compound & symmetry & system & functional & remark & result \\
\hline
Ga2NaKTe4 & #97 & +2% uniaxial strain along [110] & PBEsol & - & frequency of the lowest Γ-point optical mode (negative values denote imaginary frequencies) 46.43 cm⁻¹ \\
Al2Ru4NbTi & #123 & - & PET-OMat-S (machine-learned potential) & without LO-TO splitting & highest Γ-point phonon frequency 351 cm⁻¹ \\
CaBaF4 & #166 & - & r2SCAN0 & - & calculated minimum vertical band gap 9.880 eV \\
Ta3Hf3BC5 & #8 & -0.8% biaxial strain in the (001) plane & PET-OMat-S (machine-learned potential) & - & strain energy 2.733 meV/atom; half-trace of the in-plane stress tensor (compression negative) -4.585 GPa \\
BeCdSSe & #160 & - & PET-OMat-S (machine-learned potential) & without LO-TO splitting & highest Γ-point phonon frequency 511 cm⁻¹ \\
moschelite (HgI) & #139 & at 2 GPa & r2SCAN+D3(BJ) & - & directional harmonic mean hole mass ⟨1/mh*⟩⁻¹ 0.410 mₑ \\
β-HgCu2I4 & #121 & - & r²SCAN & - & modulus of rigidity (Hill average) 9.00 GPa; E_Hill 23.54 GPa; C11 30.07 GPa; C12 19.86 GPa; C13 15.53 GPa \\
SnGe4SiN8 & Pm & -0.8% uniaxial strain along [100] & PBE+D3(BJ) & - & average electron effective mass 0.27 mₑ \\